First-principles data

| crystal | space group | case | experiment | functional | remark | result |
|---|---|---|---|---|---|---|
| SnCuCa (10-10) surface | P-62m | 12.7 Å film | - | r2SCAN | - | N(E) within ~0.2 eV of E_F 0.505 states/eV per atom |
| GeS2 | Fdd2 | Se substituting for Ge (site 1 of 2), 1 in 12 | undoped GeS2 (amorphous): optical gap 3.15 eV | r2SCAN | doubtful: it relaxed to a cell whose proportions differ from the given one's by over 8% | calculated width of the largest electronic gap close to E_F 1.865 eV; calculated E_gap (HOMO-LUMO) 1.865 eV |
| HfTe2 | P-3m1 | under -2.4% of biaxial strain in the (0001) plane | - | rev-vdW-DF2 | doubtful | N(E) within ~0.4 eV of E_F 0.290 states/eV per atom |
| AgCu2LiCl4 | I-4 | - | - | PBEsol | - | V/N 21 Å^3/atom |
| CeAgSi2 | Cmcm | (001) surface, 8.3 Å film | - | HSE03 | - | calculated band gap 0.0 eV |
| FeCrNbTa | P4mm | - | - | PBEsol | - | single-crystal elastic constant C12 159.6 GPa; single-crystal elastic constant C13 142.2 GPa; single-crystal elastic constant C33 417.3 GPa; single-crystal elastic constant C44 52.66 GPa; largest single-site spin moment (m_max) 0.503 μB; Hill-averaged Poisson ratio 0.350 |
| thortveitite (Sc2Si2O7) | C2/m | Ti substituting for Si, 1 in 8 | - | mBEEF | - | calculated width of the largest electronic gap close to E_F 4.777 eV; calculated E_gap (HOMO-LUMO) 4.777 eV |
| SnAlBaH | - | slab model of the (11-20) surface, about 11 Å thick (on the ordered crystal's own axes), with I for the outermost H | - | WC | - | E_vac − E_CBM 3.7 eV |
| CdZn2CuTi2MgSi2 | Amm2 | - | - | PET-MAD-S 1.6 (machine-learned potential) | - | isotropic shear modulus μ (Hill approximation) 48.06 GPa; E_VRH 124.7 GPa; largest normal-mode wavenumber at the simulation cell's Brillouin-zone center 335.7 cm-1; Mg3CuZn2CdSi2–Ti3CuZn2CdSi2 mixing energy (Amm2 endmembers as reference) -14.94 meV atom⁻¹; Hill-averaged Poisson ratio 0.298; isotropic aggregate V_P 5.417 km/s |
| Ga2Au2Ba | I4/mmm | neutral H_i defect, 25-atom cell, from the pure elements | - | MS0 | doubtful: it includes the strain energy of another functional's geometry | formation enthalpy -0.2 eV |
| InZnAuSc (110) surface | F-43m | 11.7 Å film | - | r2SCAN | - | electron work function 4.3 eV |
| ZnPt6La2 (0001) surface | P-3m1 | 6.1 Å film | - | r2SCAN | - | avg. NN distance r_NN 2.636 Å; distance between the top and bottom atomic planes of the slab 3.783 Å; shortest nearest-neighbor distance 2.531 Å |
| HgAg2GeS2Te2 (110) surface | Fmm2 | 12.0 Å film | - | SevenNet-0 (machine-learned potential) | - | surface energy 0.2 J/m2 |
| CuNpCsS3 | Cmcm | Co_Cu defect, 1 in 6 | - | r2SCAN | doubtful: it includes the strain energy of another functional's geometry | energy of substitution 0.5 eV |
| ULiN2 (001) surface | I4_1/amd | 16.5 Å film | - | HSE06 | - | VBM depth below vacuum 3.1 eV |
| PdCo2Sc3 | P4/mmm | neutral Co_Pd defect, 24-atom cell | - | HSE06 | - | N(E) within ~0.4 eV of E_F 0.336 states/eV per atom; DOS spin polarization near E_F 31.68 %; net spin magnetic moment per cell 3.193 μB; largest single-site spin moment (m_max) 1.600 μB |
| Al3CuNiPt | P3m1 | neutral V_Al defect (next to 6 Al, 3 Cu, 2 Ni and 3 Pt), 36-atom cell, from the pure elements | - | LDA | doubtful: it includes the strain energy of another functional's geometry | formation enthalpy 1.1 eV |
| Pt2PdAl | P4/mbm | Ga substituting for Al, 1 in 8 | - | r2SCAN+SOC | - | N(E) within ~0.4 eV of E_F 0.538 states/eV per atom |
| ZnAg2La6 (10-10) surface | P-3m1 | 14.1 Å film | - | PBEsol | doubtful | N(E) within ~0.2 eV of E_F 1.178 states/eV per atom |
| CuMgAs (11-20) surface | P3m1 | 8.2 Å film | - | HSE06 | - | E_vac − E_CBM 3.7 eV |
| Sn4NbS6Se4 | P3m1 | Br_S defect (site 2 of 6), 1 in 24 | - | r2SCAN+rVV10 | - | N(E) within ~0.4 eV of E_F 0.235 states/eV per atom |
| AlCdAsSe | R3m | - | - | HSE06 | - | calculated band gap 2.0 eV |
| Ni2TiSi2 | I4/mmm | neutral C_i defect, 25-atom cell, from the pure elements | - | SevenNet-l3i5 (machine-learned potential) | - | formation enthalpy 1.9 eV |
| In5CoHf | P4/mmm | - | - | N12 | - | N(E) within ~0.4 eV of E_F 0.497 states/eV per atom |